Computed values

MgPb3S3Se(010) [Cm] (8.2 Å thick layer) was studied in HISS, where its calculated smallest valence-to-conduction band gap at the same k-point equals 2.452 eV. The (100) surface of MgGa2SiN4 [I-42m] (9.1 Å film) was studied in HSE06, where its ionization potential equals 6.59 eV.